First-principles data

compound	symmetry	case	method	remark	result
Sc2Hf2Pd9Pt3	No. 8	-	PET-OMat-S (machine-learned potential)	-	energy of formation -0.9 eV/atom
LiGeBiTe3	No. 156	-	SCAN0	-	calculated smallest direct gap 1.823 eV
CdNi2Br6	No. 162	-	PBEsol+DMFT	-	largest lasting moment of a d shell in the paramagnet 1.878 μB; largest instantaneous moment of a d shell 1.911 μB
Ru3Co2Si5	No. 166	-	r2SCAN	-	density of states within about 0.2 eV of the Fermi level 0.341 states/eV per atom; spin polarisation near the Fermi level 63.97 %; largest spin moment on one atom 0.931 μB
Mn2IrCo2PdGa2	No. 115	at 4 GPa	optB86b-vdW	-	density of states within about 0.2 eV of the Fermi level 0.366 states/eV per atom; spin polarisation near the Fermi level 60.73 %; largest spin moment on one atom 3.227 μB
TiNbCr2N4	No. 25	at 4.5 GPa	r2SCAN	-	reflectance at 589 nm 48.19 %; refractive index at 589 nm 2.201; extinction coefficient at 589 nm 2.598; refractive index at 193 nm 2.365; extinction coefficient at 193 nm 1.776
Ag3BiO4	No. 215	-	AM05	-	volume 17 Å³/atom
Pr2Fe2O3Se2	No. 139	-	r2SCAN	-	volume 17 Å³/atom
La2YCu3O6	C2/m	-1.5% biaxial strain in the (001) plane	PBEsol	-	lattice constant a 15.35 Å; lattice constant b 3.655 Å; lattice constant c 7.189 Å; density 5.442 g/cm³; mean distance to the nearest neighbour 1.934 Å; shortest distance from O to its first shell of neighbours 1.795 Å
ScMnPd2	No. 123	-	PBEsol+DMFT	-	largest lasting moment of a d shell in the paramagnet 3.637 μB; largest instantaneous moment of a d shell 3.747 μB
RuCu3Al3	No. 160	uniaxial strain ε = -1% along [11-20]	r2SCAN	-	density of states within about 0.2 eV of the Fermi level 0.527 states/eV per atom; energy relative to the unstrained cell 0.348 meV/atom; uniaxial stress, positive in tension -1.016 GPa
Eu2HgSeTe2	I4/mmm	-	PBEsol	-	energy of formation -1.2 eV/atom
MnCo7	No. 225	-1% (001) biaxial strain	MEAM (force field)	-	energy relative to the unstrained cell 1.789 meV/atom; mean in-plane stress, positive in tension -2.618 GPa
Sc3PtAu2	No. 123	-	PBEsol	-	lowest optical phonon at the zone centre (negative if imaginary) 52.96 cm⁻¹
AlSBr	P3m1	-	rev-vdW-DF2	-	volume 25 Å³/atom
CoNiSi4	Pmmn	+3% biaxial strain in the (100) plane, other dimensions held	LAK	-	density of states within about 0.4 eV of the Fermi level 0.197 states/eV per atom
InGaAlTe4	No. 82	-	HSE06	-	calculated band gap 0.0 eV
CsTaBr6	No. 148	-	WC	-	mean electron mass 0.68 m_e
Nb2Se	No. 129	-	rVV10	-	calculated band gap 0.0 eV
ScPdNS	No. 123	-	PBEsol	-	energy of formation -0.8 eV/atom
Sn6S2PoTe3	No. 12	uniaxial strain ε = +0.75% along [010]	r2SCAN	-	lattice constant a 7.545 Å; lattice constant b 13.58 Å; lattice constant c 7.605 Å; density 6.223 g/cm³; mean distance to the nearest neighbour 2.935 Å; shortest distance from Po to its first shell of neighbours 3.186 Å
PbSnSe2	No. 38	uniaxial strain ε = -1% along [010]	r2SCAN+rVV10	-	lattice constant a 4.349 Å; lattice constant b 4.228 Å; lattice constant c 11.91 Å; density 7.337 g/cm³; mean distance to the nearest neighbour 2.769 Å; shortest distance from Pb to its first shell of neighbours 2.873 Å
ScBiO4	Cmmm	-	PBEsol	without LO-TO splitting	top optical phonon 667 cm-1
W2VReS8	Imm2	-	rev-vdW-DF2	-	volume 18 Å³/atom